| compound | system | functional | remark | lg(k/s⁻¹) at 100 °C, total for one-step unimolecular decomposition | lg(k/s⁻¹) at 200 °C, total for one-step unimolecular decomposition | lg(k/s⁻¹) at 300 °C, total for one-step unimolecular decomposition | lg(k/s⁻¹) at 400 °C, total for one-step unimolecular decomposition | temperature at which the total single-step unimolecular decomposition rate constant reaches 0.01 s⁻¹ [°C] |
|---|---|---|---|---|---|---|---|---|
| gaseous CF2C(OH)CHC(CF3)OH | 10 Pa partial pressure, N2 buffer gas at 100 Pa | unimolecular rate theory on ωB97M-V//PBE0-D3(BJ) | this method missed its lab check on main-group rates; faster routes may be missing | -12.7 | -7.1 | -3.5 | -1.0 | 355 |